DFT results

hydroxylated m-HfO2(-111) with 2.3 terminal and 2.3 bridging OH groups per nm², band of the skeletal bend at C bonded to two C and N (mixed with the Hf-N stretch of NH bonded to C and Hf; skeletal bend at Hf bonded to N and six O; the 4th highest in wavenumber of 4 such; one mode per cell) at the reacting site after the step OH* + aniline → NHPh* + H2O, 1.3 nm² per periodic cell | r2SCAN+rVV10 (remark: such values missed their lab check in r2SCAN+rVV10; the product may have lower forms; less sure, as it couples to atoms that were held) | harmonic normal-mode frequency: 364 cm-1 | ω_harm (D in place of H): 350 cm-1
clean Si(001)-(2×1) surface, band of the Sn-H stretch of SnH3 bonded to Si (the lower in wavenumber of 2 such; one mode per cell) at the reacting site after the step SnH4(g) → SnH3* + H* (at the two atoms of one dimer (bare Si and bare Si)), 2.4 nm² per periodic cell | rev-vdW-DF2 (remark: the product may have lower forms) | harmonic normal-mode frequency: 1776 cm-1
α-quartz SiO2 [P3_221, trigonal], H interstitial adjacent to C substituting for O, charge 0, C1 symmetry, local vibrational mode: the highest of 2, mainly a stretch of C-H | HSE06 at r2SCAN's lattice | mode frequency (harmonic): 3212 cm-1
wurtzite GaN [P6_3mc, hexagonal], Si substituting for Ga adjacent to Li substituting for Ga, charge -1, Cs symmetry, local vibrational mode: the 2nd highest of 5 found about its light atoms, mainly a stretch of N-Si | PBEsol at r2SCAN's lattice (remark: further local modes may be missing; may lie within the host's longitudinal optical band) | mode frequency (harmonic): 742 cm-1
Ru(0001) with no preadsorbed species, band of the antisymmetric Mo-O stretch of O bonded to Mo and Ru (one mode per cell) at the reacting site after the step MoO2Cl2 → MoO2Cl* + Cl*, 1.0 nm² per periodic cell | rev-vdW-DF2 (remark: such values missed their lab check in r2SCAN+rVV10; the product may have lower forms) | harmonic normal-mode frequency: 736 cm-1
gaseous BCl2⁺, singlet, cation of: boron dichloride | ωB97X-D3(BJ) | ω_harm (mode 1 of 4, numbered by increasing wavenumber): 334 cm-1 | ω_harm (mode 2 of 4, numbered by increasing wavenumber): 334 cm-1 | ω_harm (mode 3 of 4, numbered by increasing wavenumber): 570 cm-1 | ω_harm (mode 4 of 4, numbered by increasing wavenumber): 1487 cm-1
Ge(100)-(2×1) with coadsorbed OH and H (one pair per dimer, all OH along one edge of the dimer row), band of the Ge-O stretch of OH bonded to Ge (one mode per cell) at the reacting site before the step O-H* + MoO2Cl2 → O-MoO2Cl* + HCl, 1.3 nm² per periodic cell | r2SCAN+rVV10 | harmonic normal-mode frequency: 649 cm-1 | ω_harm (D in place of H): 636 cm-1
beta-Si3N4, C interstitial, charge +3, Cs symmetry, local vibrational mode: the 2nd highest of 3 | RPBE at r2SCAN's lattice | mode frequency (harmonic): 1191 cm-1
hydroxyl-terminated α-Al2O3(0001) (15.3 μ-OH/nm²), band of the bend of OH bonded to two Al (the 4th highest in wavenumber of 4 such; one mode per cell) at the reacting site after the step O-H* + MoOCl4 → O-MoOCl3* + HCl, 1.4 nm² per periodic cell | PBEsol (remark: such values missed their lab check in r2SCAN+rVV10; the product may have lower forms; less sure, as it couples to atoms that were held) | harmonic normal-mode frequency: 765 cm-1
ordered Hf0.5Zr0.5O2 [Pc, monoclinic], H interstitial adjacent to Al substituting for Hf, polar orthorhombic phase, Hf and Zr in alternate (001) planes, charge 0, C1 symmetry, local vibrational mode: the highest of 2, mainly a stretch of O-H | HSE06 at r2SCAN's lattice | mode frequency (harmonic): 3579 cm-1
4H-SiC [P63mc], C on Si's site next to Sc on Si's site, 4H polytype, charge 0, Cs symmetry, local vibrational mode: the highest of 4, mainly a stretch of C-C | PBEsol at r2SCAN's lattice | mode frequency (harmonic): 1240 cm-1
bixbyite In2O3, Si substituting for In adjacent to N substituting for O, charge +3, C1 symmetry, local vibrational mode: the highest of 6, mainly a stretch of O-N | PBEsol at r2SCAN's lattice (remark: its lab check passed, but had no case like this) | mode frequency (harmonic): 1092 cm-1
gaseous CoOI, name: iodooxocobalt | ωB97X-D3(BJ) | ω_harm (mode 1 of 4, numbered by increasing wavenumber): 81 cm-1 | ω_harm (mode 2 of 4, numbered by increasing wavenumber): 82 cm-1 | ω_harm (mode 3 of 4, numbered by increasing wavenumber): 262 cm-1 | ω_harm (mode 4 of 4, numbered by increasing wavenumber): 881 cm-1
(10-10) surface of AlN with one NH2 group bonded to each outermost aluminum and one hydrogen atom to each outermost nitrogen, band of the antisymmetric Al-N stretch of NH bonded to three Al (mixed with the skeletal bend at NH bonded to three Al; one mode per cell) at the reacting site after the step N-H* + HfCl4 → N-HfCl3* + HCl, 0.9 nm² per periodic cell | r2SCAN+rVV10 (remark: noisy force constants; the product may have lower forms; less sure, as it couples to atoms that were held) | harmonic normal-mode frequency: 700 cm-1
rutile SnO2 [P42/mnm], In on Sn's site next to interstitial H, charge 0, C1 symmetry, local vibrational mode: the 2nd highest of 3, a bend or wag of H across its bond to O | PBEsol at r2SCAN's lattice | mode frequency (harmonic): 1162 cm-1
2H-WS2 [P63/mmc], interstitial H, 2H polytype, at the measured lattice, charge 0, Cs symmetry, local vibrational mode: the highest of 4, mainly a stretch of S-H | PBEsol (remark: rough, as the stretch pulls hard on its neighbours) | mode frequency (harmonic): 1532 cm-1